Simulation summary

[r2SCAN+U] cerium copper oxide Ce9Cu2O20 (I4_1/a): G = 71 GPa, elastic modulus = 189 GPa
[DFT-r2SCAN] Ti2TaO2N3 (Cmcm), (100) surface: surface energy γ = 1.14 J/m^2
[DFT-r2SCAN] yttrium nickel aluminum oxide YNi3Al4O12 (Im-3): bulk modulus K = 237 GPa
[DFT-r2SCAN] molybdenum cobalt arsenide Mo2CoAs3 (P2_1/m): G = 82 GPa, elastic modulus = 206 GPa
[DFT-r2SCAN] Zr8Ge2C7 (P-3m1): volume = 14.1 Å³ per atom
[G0W0 from r2SCAN] barium orthothiosilicate (P2_1/m): smallest direct energy gap from single-shot GW with r²SCAN orbitals and eigenvalues = 4.93 eV, smallest vertical gap minus band gap by single-shot GW on r2SCAN orbitals = 0.03 eV
[DFT-r2SCAN] Sc4Mg3Si2 (P2/m), (10-1) surface: surface energy γ = 0.99 J/m^2
[r2SCAN+rVV10] CdP6ON10 (C2/m): G = 96.9 GPa, elastic modulus = 246 GPa
[r2SCAN+rVV10] NaAgMgSnO4 (P2_1/c), (101) surface: ionization potential (IP) = 5.00 eV
[DFT-r2SCAN] Li3Y7Ge2S8 (P-1), (1-12) surface: surface energy γ = 0.61 J/m^2
[DFT-r2SCAN] barium copper telluride BaCu2Te2 (I4/mmm): ion-clamped dielectric constant (r²SCAN) = 11.42
[r2SCAN+rVV10] ThSb (Fm-3m): formation energy = -1.09 eV per atom
[DFT-HSE06] Be3Si3B2As8 (P-4): theoretical Eg^dir = 1.48 eV, theoretical E_gap with SO coupling = 1.38 eV
[DFT-r2SCAN] Zr-Sn compound Zr8Sn (I4/mmm): theoretical density = 6.83 g cm⁻³, energy above the lowest-energy combination of other phases = 33 meV atom⁻¹, cohesion energy = 5.57 eV per atom, Fermi-level density of states = 0.99 per eV per atom
[DFT-r2SCAN] Ag4CrSn3Te8 (R-3m), (0001) surface: surface energy γ = 0.41 J/m^2
[DFT-r2SCAN] lead iridium oxide Pb2IrO6 (P4_2/mnm): volume = 13.1 Å³ per atom
[DFT-r2SCAN] ordered FeGa0.25Al0.75 (Pmmm): theoretical density = 6.08 g cm⁻³, energy above the lowest-energy combination of other phases = -4 meV atom⁻¹, cohesion energy = 4.26 eV per atom, Fermi-level density of states = 0.22 per eV per atom
[DFT-r2SCAN] Ni-Rh-Ga compound Ni8RhGa (Cmmm): bulk modulus K = 213 GPa
[DFT-HSE06] LiGa2ZrTa3O13 (P2_1): theoretical Eg^dir = 5.24 eV, theoretical E_gap with SO coupling = 5.18 eV, theoretical density = 7.44 g cm⁻³, energy above the lowest-energy combination of other phases = 64 meV atom⁻¹
[DFT-PBEsol] AgFe2SnSe6 (P-1): total magnetic moment per atom = 0.00 μB per atom
[DFT-r2SCAN] Ba8CaAl12GeO24 (Pm-3m): total magnetic moment per atom = 0.00 μB per atom
[DFT-r2SCAN] ScZrCu2GeSi (I4mm): bulk modulus K = 130 GPa
[DFT-HSE06] CaBiZnVO6 (P2_1/m): theoretical Eg^dir = 4.43 eV
[DFT-r2SCAN] La-Ir-In compound La3IrIn5 (P-62m), neutral indium vacancy (VIn): net moment change per monovacancy (ΔM_vac) = 0.00 μB
[r2SCAN+rVV10] Cs6YSb3 (P21/m): G = 5 GPa, elastic modulus = 14 GPa
[DFT-HSE06] AgTaO3 (C2/c): theoretical band gap Eg = 3.37 eV
[DFT-r2SCAN] strontium monoxide (P6_3/mmc): theoretical density = 5.04 g cm⁻³, energy above the lowest-energy combination of other phases = 48 meV atom⁻¹, cohesion energy = 5.25 eV per atom [measured: SrO (Fm-3m): cohesive energy = 5.2 eV per atom (atomization enthalpy at 298 K, from measured heats, thermochemical cycle); SrO (rock-salt, Fm-3m): density = 5.1 g/cm³]
[DFT-r2SCAN] FeIr2 (Immm), (015) surface: surface energy γ = 2.36 J/m^2
[DFT-r2SCAN] Ta-Au compound Ta9Au2 (P4/nmm): total magnetic moment per atom = 0.00 μB per atom
[r2SCAN+rVV10] chalcopyrite copper gallium ditelluride (I-42d), (110) surface: surface energy γ = 0.50 J/m^2
[DFT-r2SCAN] Sc4Mo12N21 (P-62m), (11-24) surface: surface energy γ = 2.45 J/m^2
[DFT-r2SCAN] titanium tantalum nitride TiTa4N5 (R-3m), (10-14) surface: surface energy γ = 2.62 J/m^2